First-principles data

CsLuSc2Zr2N6 [P-3m1] by r2SCAN meta-GGA → Wulff area ratio A_{hkl}/A_total for the dominant form 81 %, particle elongation (Gibbs–Wulff construction) 1, equilibrium crystal shape (ECS) sphericity Ψ 0.47